Calculated properties

Y2C electride in R-3m, dilute Si solute by r2SCAN+rVV10 (remark: it replaces C; with a chemical potential of -1.28 eV for the replaced atom) => solution enthalpy referenced to the pure solute element -0.41 eV
orthorhombic MnCoSi, dilute-limit Se incorporation by r2SCAN (remark: it replaces Si; with a chemical potential of -0.52 eV for the replaced atom) => solution enthalpy referenced to the pure solute element 0.83 eV
Y5Ge3 in P63/mcm, dilute Pd solute by r2SCAN (remark: it replaces Ge; with a chemical potential of -2.47 eV for the replaced atom) => solution enthalpy referenced to the pure solute element -1.30 eV
CaPt2 in P63/mmc, dilute Sn solute by r2SCAN (remark: it replaces Pt; with a chemical potential of -0.75 eV for the replaced atom) => solution enthalpy referenced to the pure solute element -0.50 eV
B2 MnNi in No. 221, dilute-limit Cu incorporation by r2SCAN (remark: it replaces Ni; with a chemical potential of -0.58 eV for the replaced atom) => solution enthalpy referenced to the pure solute element 0.01 eV
tetragonal WSi2 in No. 139, dilute-limit Mg incorporation by r2SCAN (remark: it replaces Si; with a chemical potential of -0.46 eV for the replaced atom) => solution enthalpy referenced to the pure solute element 0.89 eV
orthorhombic Mo2C, dilute substitutional Zr impurity at the Mo site by r2SCAN (remark: with a chemical potential of -0.08 eV for the replaced atom) => solution enthalpy referenced to the pure solute element -1.01 eV
tetragonal BaAu3Ge in No. 129, dilute-limit P incorporation by r2SCAN (remark: it replaces Au; with a chemical potential of -0.32 eV for the replaced atom) => solution enthalpy referenced to the pure solute element -0.30 eV